First-principles data

Compound & System & Method & Remark & ⟨d⟩ of the stretching bonds [angstrom] & Cartesian IFC between the bonded atoms in the bond direction [eV/Å²] & Weight of the assigned motion in the band [%] \\
\hline
α-cristobalite SiO$_2$(101) with a single-silanol density of 4.9 nm⁻² & band of the antisymmetric Hf-N stretch of N bonded to two C and Hf (mixed with the rock of CH3 bonded to N; symmetric N-C stretch of CH3 bonded to N; one mode per cell) at the reacting site after the step Ge-O-H* + Hf(NMe2)4 → Ge-O-Hf(NMe2)3* + HNMe2 (earlier: GeCl4 binds at O-H and loses Cl as HCl, then H2O replaces the grafted group's Cl with OH, releasing HCl (three times)), 1.6 nm² cell & r2SCAN+rVV10 & the product may have lower forms & 2.029 & 18.2 & 42 \\